Calculated properties

tantalum nitride (Fm-3m), randomly placed C atoms on N sites, N-site fraction 6%, overall site fraction 2.9/100; DFT (PBEsol) (remark: the perfect host distorts too); density: 15.4 g/cm³; volume change from the perfect crystal with as many sites (uncertain by 0.5 points or more): 0.4 %
t-phase HfO2 (P42/nmc) doped with 12.5% Sc (cation-site basis) and 6.25% F (anion-site basis), zero stress, one Hf28Sc4O60F4 special quasirandom structure (SQS); r²SCAN+rVV10 (remark: the tetragonal cell is distorted, and is tetragonal only on average); density: 9.724 g/cm³; effective polar phonon frequency: 265 cm-1
yttrium and tantalum co-doped tetragonal-phase ZrO2 (P42/nmc), at 6.25% and 6.25% of cation sites, respectively, on a (001) polar-phase template at -2% epitaxial strain, in its own energetically favored orientation, one Zr28Y2Ta2O64 quasirandom configuration; r²SCAN+rVV10; density: 6.382 g/cm³; effective polar phonon frequency: 217 cm-1
Al8Mo3 (amorphous), melted and then quenched; DFT (PBEsol) (remark: a learned potential made the glass); density: 4.79 g/cm³; volume change from the C2/m crystal with as many atoms (uncertain by 0.5 points or more): 7.1 %
crystalline BiI3, layered form in space group R-3, primitive cell containing 2 formula units; rev-vdW-DF2; density: 5.630 g/cm³; lattice constant a: 7.592 Å; lattice constant c: 20.908 Å; lowest optical phonon wavenumber at Γ: 31 cm-1
titanium-doped Hf0.5Zr0.5O2, monoclinic P21/c polymorph, 6.25% cation-site doping, on a (111) polar-phase template at -1% epitaxial strain, in its own energetically favored orientation, one Hf15Zr15Ti2O64 quasirandom configuration; r²SCAN+rVV10 (remark: the monoclinic phase is strongly distorted); density: 7.746 g/cm³; effective polar phonon frequency: 306 cm-1
solid Y(iPr-guan)3, P-1 molecular crystal with 2 formula units in the primitive unit cell; rev-vdW-DF2; density: 1.181 g/cm³; lowest optical phonon wavenumber at Γ: 26 cm-1
t-ZrO2:Ba (P42/nmc) with 3.12% Ba on the cation sublattice and 1.56% charge-compensating V_O on the O sublattice, on a (001) polar-phase template at -1% epitaxial strain, in its own energetically favored orientation, one Zr31BaO63 quasirandom configuration; r²SCAN+rVV10; density: 6.121 g/cm³; effective polar phonon frequency: 210 cm-1
t-HfO2:Sc (P42/nmc) with 12.5% Sc on the cation sublattice and 3.12% charge-compensating V_O on the O sublattice, on a (001) polar-phase template at -2% epitaxial strain, in its own energetically favored orientation, one Hf28Sc4O62 quasirandom configuration; r²SCAN+rVV10 (remark: the tetragonal cell is distorted, and is tetragonal only on average); density: 9.886 g/cm³; effective polar phonon frequency: 238 cm-1
monoclinic (P21/c) ZrO2 with Sc on 6.25% of the cation sites and compensating vacancies on 1.56% of the O sites, clamped to the polar phase's (001) plane at +2% biaxial strain, in its own lowest orientation, one quasi-random Zr30Sc2O63 cell; r²SCAN+rVV10; density: 5.655 g/cm³; effective polar phonon frequency: 350 cm-1
La,Gd-codoped m-HfO2 (P21/c), 6.25% La and 6.25% Gd per cation site, compensating V_O on 3.12% of O sites, zero stress, one Hf28La2Gd2O62 special quasirandom structure (SQS); r²SCAN+rVV10; density: 9.710 g/cm³; effective polar phonon frequency: 320 cm-1
IrAl (Pm-3m), randomly placed Cu atoms on Al sites, Al-site fraction 12%, overall site fraction 6.1/100; DFT (PBEsol); density: 14.0 g/cm³; volume change from the perfect crystal with as many sites (uncertain by 0.5 points or more): -0.7 %
solid Fe(tmeda)(hfac)2, C2/c molecular crystal with 2 formula units in the primitive unit cell; rev-vdW-DF2; density: 1.734 g/cm³; lattice constant along the unique axis: 14.417 Å
polar orthorhombic (Pca21) Hf0.5Zr0.5O2 with Ce on 6.25% of the cation sites, (001) film at -1% biaxial strain, one quasi-random Hf15Zr15Ce2O64 cell; r²SCAN+rVV10; density: 8.278 g/cm³; effective polar phonon frequency: 310 cm-1
B-doped wurtzite Al0.67Sc0.33N with B on 4.17% of cation sites, zero stress, one Al30Sc16B2N48 special quasirandom structure (SQS); r²SCAN+rVV10; density: 3.390 g/cm³; effective polar phonon frequency (perpendicular to c): 607 cm-1; effective polar phonon frequency (along c): 462 cm-1
polar orthorhombic (Pca21) Hf0.5Zr0.5O2 with Ca on 3.12% of the cation sites and compensating vacancies on 1.56% of the O sites, (001) film at +1% biaxial strain, one quasi-random Zr16Hf15CaO63 cell; r²SCAN+rVV10; density: 7.879 g/cm³; effective polar phonon frequency: 294 cm-1
monoclinic P21/c ZrO2 with 6.25% cation-site Y doping and 1.56% of O sites vacant for charge compensation, on a (111) polar-phase template at +2% epitaxial strain, in its own energetically favored orientation, one Zr30Y2O63 quasirandom configuration; r²SCAN+rVV10; density: 5.928 g/cm³; effective polar phonon frequency: 337 cm-1
Cu50Ta50 (amorphous), spin-degenerate calculation; PBEsol on rescaled r²SCAN cells (remark: not checked against measurements; a learned potential made the glass); density: 13.75 g/cm³
cobalt (P63/mmc), randomly placed interstitial N atoms, 3.1 per 100 host sites, ferromagnetic initial configuration; DFT (PBEsol); density: 9.36 g/cm³; volume change from the perfect crystal with as many sites (uncertain by 0.5 points or more): 1.9 %
tantalum carbide (Fm-3m), randomly placed Ta vacancies, Ta-site fraction 24%, overall site fraction 12.0/100; DFT (PBEsol) (remark: some light atoms bonded to each other); density: 11.5 g/cm³; volume change from the perfect crystal with as many sites (uncertain by 0.5 points or more): -1.9 %
Sc-doped wurtzite AlN with Sc on 41.7% of cation sites, (0001) growth plane, -3% biaxial strain, disorder represented by a single quasi-random Al28Sc20N48 supercell; r²SCAN+rVV10; density: 3.483 g/cm³; effective polar phonon frequency (perpendicular to c): 622 cm-1; effective polar phonon frequency (along c): 536 cm-1
ditantalum nitride (P-3m1), randomly placed W atoms on Ta sites, Ta-site fraction 18%, overall site fraction 12.1/100; DFT (PBEsol) (remark: a cell changed shape, which a film might not allow); density: 16.2 g/cm³; volume change from the perfect crystal with as many sites (uncertain by 0.5 points or more): -2.5 %
hafnium disilicide (Cmcm), randomly placed Hf vacancies, Hf-site fraction 18%, overall site fraction 5.9/100; DFT (PBEsol); density: 7.33 g/cm³; volume change from the perfect crystal with as many sites (uncertain by 0.5 points or more): -3.5 %
t-Hf0.5Zr0.5O2:Sr (P42/nmc) with 3.12% Sr on the cation sublattice and 1.56% charge-compensating V_O on the O sublattice, on a (111) polar-phase template at -1% epitaxial strain, in its own energetically favored orientation, one Zr16Hf15SrO63 quasirandom configuration; r²SCAN+rVV10 (remark: the tetragonal cell is distorted, and is tetragonal only on average); density: 8.084 g/cm³; effective polar phonon frequency: 248 cm-1